{"compound": "Al2 Lu1 N3", "space_group": "Imm2", "method": "r²SCAN+rVV10", "mean atomic volume [Å3/atom]": 12.2}
{"compound": "Ba3 Hf1 O9 Ti1 Zr1", "space_group": "P3m1", "method": "r²SCAN+D3(BJ)-ATM", "mean atomic volume [Å3/atom]": 13.9}
{"compound": "CdHgSe2", "space_group": "Cm", "system": "-1.5% biaxial strain in the (001) plane", "method": "DFT-r2SCAN", "remark": "without LO-TO splitting", "highest-frequency Γ mode without LO–TO splitting [cm⁻¹]": 185}
{"compound": "I1 N1 Th1", "space_group": "P4/nmm", "method": "r²SCAN+D3(BJ)", "lattice parameter a [Å]": 4.108, "c-axis length [Å]": 9.316, "theoretical density [g/cm3]": 7.879, "⟨dNN⟩ [Å]": 2.737, "lab value": "a = 4.107, c = 9.242 Å (PbFCl type)"}
{"compound": "BeCu2SnS4", "space_group": "I-42m", "method": "DFT-HSE06", "calculated band gap [eV]": 1.29}
{"compound": "C40 VSi2", "space_group": "P6_222", "system": "biaxially strained by +1% in the (11-20) plane", "method": "MACE-MPA-0 (machine-learned potential)", "lowest optical-branch frequency at the BZ center (negative for an imaginary mode) [cm⁻¹]": 182.9}
{"compound": "zinc-blende GaSb", "system": "at a pressure of 3 GPa", "method": "DFT-PBEsol", "mean atomic volume [Å3/atom]": 27.1}
{"compound": "Au1 Ga1 S2", "space_group": "R-3m", "method": "DFT-PBEsol", "calculated band gap [eV]": 0.55}
{"compound": "Nb1 Ni1 Ti1", "space_group": "Fmmm", "method": "optPBE-vdW", "calculated band gap [eV]": 0.00}
{"compound": "Bi1 Mo1 N3", "space_group": "Pmc2_1", "system": "same cell size and shape as YMoN3", "method": "r²SCANh", "calculated minimum direct band gap [eV]": 1.519}
{"compound": "Ge3 Si6 Sn1", "space_group": "Imm2", "method": "DFT (LDA)", "remark": "doubtful: it includes the strain energy of another functional's geometry", "heat of formation [eV atom⁻¹]": 0.05}
{"compound": "F1 Ru1 S1", "space_group": "P3m1", "method": "DFT (LDA)", "mean atomic volume [Å3/atom]": 14.3}